Calculated properties

gaseous SiEt(OMe)3, name: ethyltrimethoxysilane / binary-encounter-Bethe (BEB) theory on Hartree-Fock orbitals with an ωB97M-V threshold (remark: not checked against measurements) / Maxwellian electron-impact ionization rate coefficient at Te = 2 eV 2.4e-16 m³/s / Maxwellian electron-impact ionization rate coefficient at Te = 3 eV 2.4e-15 m³/s / Maxwellian electron-impact ionization rate coefficient at Te = 5 eV 1.9e-14 m³/s / Maxwellian electron-impact ionization rate coefficient at Te = 10 eV 1.2e-13 m³/s